We ran r2SCAN with spin-orbit coupling on GaSnTe (R-3m, no. 166) and found that its signed inversion gap at the r2SCAN level (positive if normal, negative if inverted) is -0.53 eV.
We ran r2SCAN with spin-orbit coupling on Cs2HgPb (Cmcm, no. 63) and found that its signed inversion gap at the r2SCAN level (positive if normal, negative if inverted) is 0.67 eV.